DFT results

Within PBEsol, intergranular diffusion of Ga along the Σ5 (210)[001] symmetrical tilt boundary in fcc Cu (remark: the same calculation in r2SCAN missed its lab check) is found to have a segregation energy from its most stable site in bulk Cu (negative if bound) of -0.22 eV.